Simulation summary

amorphous In-Ga-Zn-O (In:Ga:Zn = 2:3:1), O atom (bonded to 2 In and 1 Ga; to 3 In and 1 Zn without the defect; 2.13 Å from the defect) at an O vacancy (charge +2; the missing O was bonded to 2 In, 1 Ga and 1 Zn; nearest metals Ga at 1.7 Å, Zn at 2.1 Å, In at 2.4 Å, In at 2.5 Å and In at 3.5 Å)
functional: LAK on r²SCAN geometries
remark: such values missed their lab check; a learned potential made the glass; includes a lasting rearrangement of the glass
¹⁷O quadrupolar coupling constant C_Q: 2.63 MHz

amorphous In-Ga-O with In:Ga = 3:1, O atom (bonded to 3 In; 3.06 Å from the defect) at interstitial H (charge -1; as a hydroxyl; nearest metals In at 2.6 Å, In at 2.6 Å, In at 3.2 Å, Ga at 3.2 Å and In at 3.3 Å)
functional: r2SCAN
remark: such values missed their lab check; a learned potential made the glass; it may ionize in a larger cell; metals trap two of the electrons, and in HSE06 such forms are almost never as stable as charge +1
¹⁷O quadrupolar coupling constant C_Q: 4.18 MHz
EFG asymmetry parameter η: 0.18

amorphous Ga$_2$O$_3$, O atom (bonded to 3 Ga at 1.85 to 1.92 Å) (the higher in coupling of 2 such), defect-free, melt-quenched sample 2
functional: r2SCAN
remark: such values missed their lab check; a learned potential made the glass
¹⁷O quadrupolar coupling constant C_Q: 7.02 MHz
EFG asymmetry parameter η: 0.31

amorphous In-Ga-Zn-O (In:Ga:Zn = 3:1:1), O atom (bonded to 4 In; 3.91 Å from the defect) at interstitial H (charge +1; as a hydroxyl; nearest metals In at 2.4 Å, In at 2.5 Å, In at 2.6 Å, Ga at 3.1 Å and In at 3.1 Å)
functional: HSE06 on r²SCAN geometries
remark: such values missed their lab check; a learned potential made the glass
¹⁷O quadrupolar coupling constant C_Q: 1.34 MHz